| Crystal | Symmetry | Case | measured | Functional | Remark | Result |
|---|---|---|---|---|---|---|
| TlInSe (100) surface | C2/m, #12 | slab thickness = 5.4 Å | - | DFT-LDA | - | electron affinity 3.5 eV |
| Pd5AuCu4 | Amm2, #38 | - | - | r2SCAN meta-GGA | - | volume 14 Å³/atom |
| Hf5TiC2N4 | P-3m1 | neutral N vacancy (site 2 of 2), 36-atom cell | - | HISS | - | density of states within about 0.4 eV of the Fermi level 0.209 states/eV per atom |
| Cd4GeSe6 | Cc, #9 | P_Se defect (site 1 of 6), 1 in every 24 substituted | undoped Cd4GeSe6 (Cc): band gap = 1.77 eV (single crystal, direct, photocurrent quantum yield spectra) | HISS | - | theoretical widest gap near the Fermi level 1.883 eV; theoretical gap between filled and empty levels 1.883 eV; net spin moment of the cell 1 μB; largest spin moment on one atom 0.439 μB |
| NbMo4Cr (101) surface | P4/mmm, #123 | slab thickness = 11.8 Å | - | r2SCAN+rVV10 | - | surface energy 3.6 J/m2 |
| CoCu5Sn6 | R-3 | (11-20) surface, 10.6 Å film | - | rVV10 | - | work function 4.5 eV |
| CdHgZn2Se4 | Pm, #6 | Va_Se (q = 0) defect (next to 1 Cd, 2 Hg and 1 Zn), 32-atom supercell | - | r2SCAN meta-GGA | - | mean outward shift of the defect site's first shell of neighbours -0.347 Å; largest shift of a host atom 0.836 Å |
| NbRh2Al3 | P4/mmm, #123 | - | - | r2SCAN+SOC | - | density of states within about 0.2 eV of the Fermi level 0.362 states/eV per atom |
| VRu3Si2 (110) surface | P4/mmm, #123 | slab thickness = 8.2 Å | - | HSE06 hybrid DFT | doubtful: it includes the strain energy of another functional's geometry | surface energy 2.1 J/m2 |
| IrNi3Se8 | - | nanosheet | - | DFT (PBEsol) | - | work function 5.2 eV |
| In2GaAl2As5 | Imm2, #44 | Al_As (q = 0) defect (site 1 of 5), 30-atom supercell | - | r2SCAN meta-GGA | - | net spin moment of the cell 1.982 μB; largest spin moment on one atom 0.271 μB |
| Ga2Al5N7 | C2/m | (001) surface, 12.8 Å film | - | HSE12s | - | theoretical band gap 3.0 eV |
| Ba3Mg4Zn4 | I-42m, #121 | - | - | rev-vdW-DF2 | - | density of states within about 0.4 eV of the Fermi level 0.808 states/eV per atom |
| barium nitride hydride | R3m, #160 | P_N defect, 1 in every 7 substituted | - | HSE06 hybrid DFT | doubtful: it includes the strain energy of another functional's geometry | substitution energy -0.7 eV |
| strontium yttrium oxide | Fd-3m, #227 | - | - | HSE06 hybrid DFT | - | bulk modulus 117 GPa |
| Nb4Pt | C2/m, #12 | - | - | TASK | - | density of states within about 0.2 eV of the Fermi level 0.727 states/eV per atom |
| InNiSb | F-43m, #216 | - | - | DFT (PBEsol) | - | density of states within about 0.2 eV of the Fermi level 0.365 states/eV per atom; mean Fermi velocity 7.487 10⁵ m/s; shear modulus (Hill average) 37.45 GPa; Young's modulus (Hill average) 99.43 GPa; elastic constant C11 157.5 GPa; elastic constant C12 65.47 GPa |
| NpAsSe | P4/nmm, #129 | Va_Se (q = 0) defect, pure-element reservoirs, 24-atom supercell | - | DFT-LDA | doubtful: it includes the strain energy of another functional's geometry | formation energy 4.0 eV |
| Ag6GeSO8 | I41/amd | Au substituting for Ag (5-fold site), 1 in 12 | - | HSE06 hybrid DFT | doubtful | theoretical widest gap near the Fermi level 1.169 eV |
| CuInSn2 | P4/mmm, #123 | - | - | PET-OMat-S (machine-learned potential) | - | shear modulus (Hill average) 14.07 GPa; Young's modulus (Hill average) 38.34 GPa; elastic constant C11 81.75 GPa; elastic constant C12 30.23 GPa; elastic constant C13 29.97 GPa; elastic constant C33 73.42 GPa |
| neptunium monoselenide (110) surface | Fm-3m, #225 | slab thickness = 12.1 Å | - | DFT (PBEsol) | - | work function 3.0 eV |
| Ba4Se2IBr | P2/m | neutral I vacancy, 32-atom cell, from the pure elements | - | rMS-RPBEl | doubtful: it includes the strain energy of another functional's geometry | formation energy 2.8 eV |
| ZrTiSn | - | (001) surface slab, thickness: approx. 8 Å, indexing: ordered cell, substitution: Si for outermost Sn | - | HSE12 | - | theoretical band gap 0.0 eV |
| Nb3Au2 | I4/mmm, #139 | Lu_Nb defect (next to 5 Au and 9 Nb), 1 in every 15 substituted | - | r2SCAN+SOC | - | density of states within about 0.4 eV of the Fermi level 0.661 states/eV per atom |